We ran r2SCAN on Y on Hf's site next to interstitial H in monoclinic HfO2 [P21/c] (charge 0, atom: Hf with 7 O at 2.08 to 2.18 Å and 1 H at 2.34 Å, 2.3 Å from the defect) and found that its QTAIM atomic charge of Hf in the ground state is 2.63 e and its shift in the QTAIM atomic charge of Hf from its value in the defect-free crystal is -0.02 e.